1. monoclinic Ca2Cl6Mn [C2/m]: r²SCAN+U mass density 1.83 g cm⁻³, E_hull (compound itself excluded from the hull) 24 meV atom⁻¹
2. orthorhombic Cu3In4N5Sr8 [Immm]: r2SCAN meta-GGA mass density 5.26 g cm⁻³, E_hull (compound itself excluded from the hull) -8 meV atom⁻¹, cohesive energy 3.61 eV atom⁻¹, electronic density of states at the Fermi level N(EF) 0.16 per eV per atom [lab value: density = 5.26 g/cm³ (orthorhombic, single crystal, calculated from X-ray cell)]
3. cubic Fe3Sn [Pm-3m]: r2SCAN meta-GGA mass density 8.49 g cm⁻³, cohesive energy 4.22 eV atom⁻¹, electronic density of states at the Fermi level N(EF) 0.393 per eV per atom
4. orthorhombic HO6V3 [Pmn21]: r2SCAN meta-GGA mass density 4.54 g cm⁻³, E_hull (compound itself excluded from the hull) 20 meV atom⁻¹, cohesive energy 5.75 eV atom⁻¹, electronic density of states at the Fermi level N(EF) 0.15 per eV per atom
5. trigonal copper disulfide [P-3]: r2SCAN meta-GGA mass density 3.92 g cm⁻³, E_hull (compound itself excluded from the hull) 121 meV atom⁻¹, cohesive energy 3.34 eV atom⁻¹, electronic density of states at the Fermi level N(EF) 0.35 per eV per atom [lab value: CuS2 (pyrite type, Pa-3): density = 4.24 g/cm³]
6. Zr3Ni [Pm-3n]: r2SCAN meta-GGA mass density 7.08 g cm⁻³, E_hull (compound itself excluded from the hull) 197 meV atom⁻¹, cohesive energy 5.46 eV atom⁻¹, electronic density of states at the Fermi level N(EF) 1.29 per eV per atom
7. (C2H2NCl3)(Cl2) [P-1]: r²SCAN+D4 mass density 1.85 g cm⁻³
8. rhombohedral C2CoLiO6 [R-3]: r2SCAN meta-GGA mass density 3.63 g cm⁻³, E_hull (compound itself excluded from the hull) -12 meV atom⁻¹, cohesive energy 5.42 eV atom⁻¹